DFT results

formula & symmetry & system & method & remark & result \\
\hline
hydroxylated α-Al$_{2}$O$_{3}$(0001) surface with 15.3 bridging OH groups per nm² & - & Al atom (bonded to Cl, and to O of the surface) of intact adsorbed AlCl, coverage 0.73 per nm² & PBEsol ΔSCF on r2SCAN+rVV10 geometries & its lab check passed, but had no case like this; partly dissociated, with a bond stretched by over 18% & core-level Al 2p3/2 binding-energy shift (relative to the substrate's own line) 0.25 eV \\
gaseous RuHCl3 & - & - & ωB97X-D3(BJ) & a ground state's spin is unsure & dipole moment 0.09 D \\
C & Fd-3m & substitutional Ca (Ca$_\text{C}$), charge -2 & r²SCAN & - & on-site force constant of Ca (in any direction) 29.3 eV/Å² \\
reaction Al(acac)(CH3)* → Al(CH3)* + acac* on Rh(211) & - & acac: acetylacetonate & harmonic transition-state theory on RPBE//rev-vdW-DF2 & DFT didn't follow the whole path & log10 of the forward rate constant in s⁻¹ (200 °C) 1.5; log10 of the forward rate constant in s⁻¹ (300 °C) 3.7; log10 of the forward rate constant in s⁻¹ (400 °C) 5.2; log10 of the backward rate constant in s⁻¹ (300 °C, per site at unit coverages) 2.2 \\
Ce-doped polar orthorhombic ZrO$_{2}$ (Pca2₁) with Ce on 6.25% of cation sites & - & (111) film at +1% biaxial strain, one quasi-random Zr30Ce2O64 cell & r2SCAN+rVV10 & - & volume per cation site 34.79 Å³; mean polar displacement of the anions from their fluorite sites 0.269 Å; mean in-plane stress (positive if tensile) 3.6 GPa \\
Si$_{3}$N$_{4}$/Al$_{0.25}$Ga$_{0.75}$N (polar faces) & - & Si atom (bonded to 3 N at 1.86 to 2.04 Å; 0.0 Å from the defect's centre; 1.0 Å into the amorphous Si3N4 from the interface at the N face (000-1) of Al0.25Ga0.75N) at a Si dangling bond (backed by three N) (charge -1; 1.0 Å into the amorphous Si3N4 from the interface at the N face (000-1) of Al0.25Ga0.75N) in a stack & r2SCAN ΔSCF on HSE06 geometries & atoms' shifts narrowly missed their lab check; one small model of the interface; the frozen core made Si's shifts 12% too large in test molecules & core-level Si 2p binding-energy shift (relative to the mean line inside the amorphous Si3N4 without the defect) -1.93 eV \\
bare Ru(0001) & - & N atom (bonded to 2 H and C, and to Ru of the surface) of intact adsorbed tBuNH2, coverage 0.99 per nm² & r2SCAN+rVV10 & - & bond length N-H 1.02 Å; bond length N-C 1.50 Å; bond length N-Ru (to the surface) 2.22 Å; height above the adsorbate-free surface's top heavy atom 2.3 Å \\
interstitial Cl in amorphous In-Ga-Zn oxide (In:Ga:Zn = 2:3:1) & - & at a site where it rests at charge -1 as a chloride ion, with Cl bonded to In at 2.45 Å, Ga at 2.68 Å, In at 2.89 Å, Fermi level at the conduction band minimum, against ½Cl2 & DD-PBE0 & a learned potential made the glass; not checked against measurements; one site in one model; includes a lasting rearrangement of the glass & formation energy (charge -1) -0.65 eV \\
β-Mo$_{2}$N(001) surface reaction MoH$_{2}$(ad) + H(ad) → MoH(ad) + H$_{2}$(ad) (Mo/N termination) & - & - & harmonic transition-state theory on RPBE//rev-vdW-DF2 & - & log10 of the forward rate constant in s⁻¹ (200 °C, per site at unit coverages) 3.2; log10 of the forward rate constant in s⁻¹ (300 °C, per site at unit coverages) 5.0; log10 of the forward rate constant in s⁻¹ (400 °C, per site at unit coverages) 6.3; log10 of the backward rate constant in s⁻¹ (300 °C, per site at unit coverages) 12.8 \\
the gas-phase reaction Mo(CO)5 + Si(OH)2(OSiH3)2 → MoH(OSi(OH)(OSiH3)2)(CO)5 & - & second reactant: a molecular model of a geminal silanol; surface modeled: silica & ωB97M-V//ωB97X-D3(BJ) & - & Eckart tunneling factor at the highest transition state (100 °C) 2.8; Eckart tunneling factor at the highest transition state (200 °C) 1.8; Eckart tunneling factor at the highest transition state (300 °C) 1.5; Eckart tunneling factor at the highest transition state (400 °C) 1.3 \\
adsorbate-free Cu (111) facet & - & surface Cu atom (bonded to 9 Cu, and to 2 F of the adsorbate; 0.1 Å above the adsorbate-free surface's top heavy atom) beside reacted BrF3 (split into Br (on Cu) and 3 × F (on Cu)), coverage 1.14 per nm² & RPBE ΔSCF on r2SCAN+rVV10 geometries & its lab check passed, but had no case like this; other products may be lower & core-level Cu 2p3/2 binding energy (from the Fermi level, calibrated to one measured line) 932.18 eV; core-level Cu 2p3/2 binding-energy shift (relative to the substrate's own line) -0.63 eV \\
amorphous InGaZnO$_{4}$ quenched at 3 K/ps & - & In atom (bonded to 5 O and 1 H; to 6 O without the defect; 2.19 Å from the defect) at an O vacancy holding one H (charge +1; as H on metal; the missing O was bonded to 3 In; nearest metals In at 2.1 Å, In at 2.1 Å, In at 2.2 Å, Zn at 2.9 Å and Ga at 3.4 Å) & r²SCAN & not checked against measurements; a learned potential made the glass; without the cell's charged background, about 0.2 eV higher per unit of positive charge; with the core hole its sign may differ & initial-state In 1s binding-energy shift (relative to its element's mean in the defect-free film) 0.07 eV; initial-state In 1s binding-energy shift (relative to the same atom without the defect) 0.69 eV \\
ZB GaAs & - & Gd on the Ga site (Gd$_\text{Ga}$), neutral & r²SCAN & - & on-site force constant of Gd (in any direction) 10.6 eV/Å² \\
Si-C bond breaking in the Si(OH)F$_{2}$-CH$_{2}$SiH$_{3}$ model cluster for SiC or SiCO (etch species: HF$_{2}$⁻, solvent: water) & - & 3 further explicit waters, etchant at 1 mol/L, associative path & ωB97M-V/C-PCM//B3LYP-D4 & this method missed its lab check & Gibbs energy of the reactant complex relative to the separated reactants (25 °C) 14.2 kJ/mol; Gibbs energy of the first transition state relative to the separated reactants (Si-F forms and Si-O forms, 25 °C) 80.8 kJ/mol; Gibbs energy of the first intermediate relative to the separated reactants (adduct, 25 °C) 37.6 kJ/mol; Gibbs energy of the second transition state relative to the separated reactants (Si-O breaks and H transfer, 25 °C) 82.7 kJ/mol; Gibbs energy of the second intermediate relative to the separated reactants (adduct, 25 °C) 26.4 kJ/mol; Gibbs energy of the third transition state relative to the separated reactants (Si-F forms, 25 °C) 66.9 kJ/mol \\
substitutional Gd_Hf defect at the (100) 180° domain wall of Pca2_1 HfO$_{2}$ & - & with the tetragonal pattern kept and the polar layers in register, charge -1, defect at (0.5, 0, 0.5) of the non-polar parent's cell, one defect per 51 Å² of wall & PBEsol on r2SCAN+rVV10 geometries & not checked against measurements; uncorrected for its images' field, which can attract the wall & size of its energy difference between the two domains 0.000 eV \\
gas-phase reaction BiCl2(OSiMe3) → BiCl2 + OSiMe3 & - & - & r2SCAN-D4//PBE0-D3(BJ) & not checked against measurements & bond dissociation enthalpy at 298 K 309.4 kJ/mol \\
OH-terminated α-cristobalite SiO$_{2}$(101), 4.9 single SiOH/nm² & - & reaction O-Hf(NEtMe)3* + MeOH → O-Hf(NEtMe)2(OMe)* + HNEtMe (co-reactant's ligand exchange; following O-H* + Hf(NEtMe)4 → O-Hf(NEtMe)3* + HNEtMe; the grafted Hf is bonded to one O and one OH of the surface), 1.63 nm² cell & r2SCAN+rVV10 & not checked against measurements & adsorption energy before reaction (negative if bound) -0.91 eV; reaction energy (from the separated reactants to the separated products) -0.35 eV; reaction energy (from the separated reactants to the separated products, at the best site found) -0.75 eV; reaction energy (from the separated reactants to the adsorbed products, before desorption) -1.08 eV; desorption energy of the gaseous product 0.73 eV \\
hexagonal wurtzite ZnO with 2.08% anion-site Se doping & - & stress-free, Zn48O47Se cell & HSE06 & not checked against measurements & electromechanical coupling kt² 6.9 % \\
α-Al & - & substitutional Ni (Ni$_\text{Al}$) & PBEsol & this method missed its lab check & change in formation energy at a hydrostatic volume change of -1.5% -84 meV; change in formation energy at a hydrostatic volume change of +1.5% 83 meV; change in formation energy at -2% biaxial strain in the (111) plane -113 meV; change in formation energy at +2% biaxial strain in the (111) plane 125 meV; change in formation energy at -1% strain under uniaxial stress along [100] -12 meV; change in formation energy at +1% strain under uniaxial stress along [100] 22 meV \\
nitrogen incorporated in place of oxygen in an amorphous oxide of In, Ga and Zn in the atomic ratio 3:1:2 & - & at an O site originally bonded to Ga at 1.88 Å, Zn at 1.98 Å, In at 2.11 Å, In at 2.27 Å, Fermi level at the conduction band minimum, against ½N2 and ½O2 & r²SCAN & a learned potential made the glass; not checked against measurements, and a related check on crystals missed; one site in one model; may include the glass's own relaxation & formation energy (charge +1) 5.25 eV; formation energy (charge -1) 3.70 eV \\
first transition state in the aqueous cleavage of the Si-C bond of Si(OSiH3)3-CH3 (a cluster model of a low-k organosilicate) by OH⁻ with N(CH3)4⁺ & - & 3 further explicit waters, etchant at 1 mol/L, its parts already together, associative path; at this point: Si-O forms & B3LYP-D4/C-PCM & - & Si-C distance (bond to the leaving group) 1.855 Å; magnitude of the imaginary frequency 120 cm-1; Si-O distance (forming bond) 2.443 Å; angle between the forming bond and the bond to the leaving group 81 degrees \\
SiCl4 adsorbed on Si-terminated NiSi2(111) precovered with 2.6 Me-amd per nm² & - & 1.54 nm² cell, Me-amd: N,N'-dimethylacetamidinate & r2SCAN+rVV10//rev-vdW-DF2 & the same calculation in rev-vdW-DF2 missed its lab check on clean surfaces; the clean surface's cell may differ in width & change in adsorption energy from the clean surface (positive if weaker) 0.01 eV \\
bond scission in adsorbed AlH(N(CH$_{3}$)$_{2}$) yielding the adsorbates AlH and N(CH$_{3}$)$_{2}$ on the W(110) facet & - & - & rev-vdW-DF2 & this method puts whole depositions too far uphill & reaction energy (each species adsorbed separately) 0.04 eV \\
P42/nmc tetragonal Hf$_{0.5}$Zr$_{0.5}$O$_{2}$, Gd on 12.5% of cation sites, compensating O vacancies on 3.12% of O sites & - & clamped to the polar phase's (111) plane at +2% biaxial strain, in its own lowest orientation, one quasi-random Hf14Zr14Gd4O62 cell & r2SCAN+rVV10 & not checked against measurements; the tetragonal cell is distorted, and is tetragonal only on average & shortest edge of the pseudocubic cell 5.155 Å; middle edge of the pseudocubic cell 5.171 Å; longest edge of the pseudocubic cell 5.210 Å \\
Si-terminated TaSi$_{2}$(10-12) with one Si atom in the surface plane replaced by S & - & S relaxes off the site & BEEF-vdW on rescaled rev-vdW-DF2 geometries & the same calculation in rev-vdW-DF2 missed its lab check on pure metals & substitution energy (S taken from gaseous H2S minus H2, Si returned to solid Si) -0.82 eV; segregation energy (from the like site 4.2 Å deep, negative if this site is favored) -1.73 eV \\
monoclinic HfO$_{2}$(-111) hydroxylated to 2.3 bridged and 2.3 terminal OH groups/nm² & - & N atom (bonded to 2 C and Zr; accepting an H bond from O; one of 2 alike) of intact adsorbed ZrCp(NMe2)3, coverage 0.76 per nm² & r2SCAN+rVV10 & - & bond length N-C 1.45 Å; bond length N-Zr 2.06 Å; hydrogen-bond length from H to its acceptor (accepted from O) 2.28 Å; height above the adsorbate-free surface's top heavy atom 1.9 Å \\
amorphous Ga-Zn oxide (Ga:Zn = 1:5) & - & Zn atom (bonded to 4 O; 3.51 Å from the defect) at an O vacancy (charge +2; the missing O was bonded to 1 Ga and 3 Zn; nearest metals Zn at 2.3 Å, Zn at 2.4 Å, Ga at 2.7 Å, Zn at 2.7 Å and Zn at 3.2 Å) & HSE06 on r2SCAN geometries & such values missed their lab check; a learned potential made the glass & quadrupole coupling C_Q of ⁶⁷Zn 11.9 MHz \\
elementary step MoO$_{2}$Cl$_{2}$* → MoOCl$_{2}$* + O* on Si-covered Mo(110) with 10.7 preadsorbed Si atoms per nm² & - & 1.12 nm² cell & harmonic transition-state theory on r2SCAN+rVV10//rev-vdW-DF2 & the same calculation in rev-vdW-DF2 missed its lab check on clean surfaces' barriers; an adsorbed state may be short-lived; the barrier may be too high, as the path starts above the reactants' lowest state; the saddle has no imaginary mode on a rigid slab; the surface itself rearranges; may be too fast, as any rise to the separated fragments isn't counted & log10 of the forward rate constant in s⁻¹ (200 °C) 3.2; log10 of the forward rate constant in s⁻¹ (300 °C) 4.8; log10 of the forward rate constant in s⁻¹ (400 °C) 6.0 \\
amorphous In-Ga-Zn oxide (In:Ga:Zn = 2:2:1) & - & O atom (bonded to 1 In, 2 Ga and 1 Zn; 3.75 Å from the defect) at interstitial H (charge +1; as a hydroxyl; nearest metals Zn at 2.4 Å, Zn at 2.4 Å, In at 2.7 Å, In at 3.4 Å and Ga at 3.5 Å) & r²SCAN & not checked against measurements; a learned potential made the glass; without the cell's charged background, about 0.2 eV higher per unit of positive charge; with the core hole its sign may differ & initial-state O 1s binding-energy shift (relative to its element's mean in the defect-free film) 0.82 eV; initial-state O 1s binding-energy shift (relative to the same atom without the defect) 0.20 eV \\
amorphous In-Ga-Zn-O (In:Ga:Zn = 2:1:2) & - & O atom (bonded to 1 In, 1 Ga and 1 Zn; 3.77 Å from the defect) at interstitial H (charge +1; as a hydroxyl; nearest metals Zn at 2.4 Å, In at 2.5 Å, Ga at 2.5 Å, Ga at 2.5 Å and Zn at 2.6 Å) & LAK on r2SCAN geometries & such values missed their lab check; a learned potential made the glass & quadrupole coupling C_Q of ¹⁷O 4.31 MHz \\
amorphous Si$_{3}$N$_{4}$ with 4.3×10¹⁴ cm⁻² NH$_{2}$ and 4.3×10¹⁴ cm⁻² NH & - & reaction MoOF4 → MoOF3* + F* at a full inhibitor layer of acetic acid (bound by AcOH + NH2* → C2H3O2* + NH3; 4.3 per nm²), less one molecule per cell,, 1.16 nm² cell, gas at 10 Pa & transition-state theory on rev-vdW-DF2//r2SCAN+rVV10 & not checked against measurements; from a constrained structure, not a true saddle; its edge-sharing tetrahedra may be unusually reactive; one patch of a glass that a learned potential made; the slab has a lower form; the true top may be higher; with estimated vibrations & log10 of the rate constant of the reaction from the adsorbed state in s⁻¹ (400 °C) 4.6 \\
gaseous Ru(C6H6)⁻ & - & quartet, anion of: (benzene)ruthenium & B2GP-PLYP-D3(BJ)//ωB97X-D3(BJ) & the doublet is spin-contaminated, so the true gap may differ much & electronic energy of the doublet relative to the quartet 0.40 eV \\